First-principles data

crystal	space group	case	method	result
BeCd4MgSe2Te4	#5	+2% axial strain in the [010] direction	BEEF-vdW	energy relative to the unstrained cell 0.962 meV/atom; uniaxial stress, positive in tension 0.547 GPa
cubic cerium dioxide	-	ε_biax = -3% in the (110) plane	DFT (PBEsol)	energy relative to the unstrained cell 23.20 meV/atom; mean in-plane stress, positive in tension -9.693 GPa
Al2In2NP3	#25	uniaxial [010] strain of +3%, laterally clamped	r2SCAN+SOC	energy relative to the unstrained cell 9.423 meV/atom; uniaxial stress, positive in tension 4.891 GPa
digallium pentatelluride	#87	shear strain of +3.6% between the [001] and [110] directions	PET-MAD-S 1.6 (machine-learned potential)	energy relative to the unstrained cell 2.041 meV/atom; shear stress 0.554 GPa
zinc germanium nitride	#166	+2% biaxial (10-10) strain at constant perpendicular cell length	SevenNet-l3i5 (machine-learned potential)	energy relative to the unstrained cell 11.06 meV/atom; mean in-plane stress, positive in tension 8.490 GPa
periclase (magnesium oxide)	-	+2.25% axial strain in the [111] direction	DFT (PBEsol)	energy relative to the unstrained cell 4.823 meV/atom; uniaxial stress, positive in tension 7.412 GPa
ordered ScTe0.5Se1.5	#1	ε_biax = -4.5% in the (010) plane	DFT (PBEsol)	energy relative to the unstrained cell 24.34 meV/atom; mean in-plane stress, positive in tension -3.863 GPa
ordered In0.5Ga0.5N	#166	ε_biax = -0.8% in the (10-10) plane	LAK	energy relative to the unstrained cell 1.896 meV/atom; mean in-plane stress, positive in tension -3.088 GPa